When BiPt2Te3 [P-3m1] is calculated with DFT-r2SCAN, the V/N is 26.0 Å^3/atom. When TiSn4O10 [P-1] is calculated with the study of doping limits (r²SCAN, against HSE06's band edges), the n-type doping limit below the conduction band minimum is -0.74 eV. When AsGe31MoSe24Te7 [Cm] is calculated with r²SCAN+rVV10, the crystallographic density Dx is 5.66 g cm⁻³, the E_compound − E_competing phases is 101 meV atom⁻¹, the cohesive energy of the solid is 3.51 eV atom⁻¹ and the D(EF) is 0.00 per eV per atom. When the (100) surface of B2GeOs4ReTa2 [P4/mbm] is calculated with DFT-r2SCAN, the surface energy γ is 2.99 J/m². When Al5Co2Fe2Ni [R3m] is calculated with DFT-r2SCAN, the V/N is 12.8 Å^3/atom. When F4MgSn [P-1] is calculated with DFT-r2SCAN, the calculated bandgap energy is 4.05 eV. We ran DFT-r2SCAN on Dy2NiSn6 [Fm-3m] and found that its heat of formation is -0.22 eV atom⁻¹. When C22Cs2Hg3 [Cmcm] is calculated with DFT-r2SCAN, the crystallographic density Dx is 4.92 g cm⁻³, the E_compound − E_competing phases is 29 meV atom⁻¹, the cohesive energy of the solid is 6.34 eV atom⁻¹ and the D(EF) is 0.20 per eV per atom.